formula & case & theory & remark & energy of the transition state relative to the neutral passivated site alone and an electron at the conduction edge of 4H-SiC [eV] \\
\hline
C dangling-bond center (C occupying an outermost-layer Si site, three back bonds to C) near the interface in model 4 of SiO$_2$ on the (0001) and (000-1) faces of 4H-SiC & 0.9 Å into the 4H-SiC from interface 1, the Si face, (0001), of 4H-SiC against SiO2, total charge -1, reaction: C-H → bare C + H in a nearby bond & HSE06 & one path at one site in one model; the bonds that change differ from those named; this method missed its lab check & 5.01 \\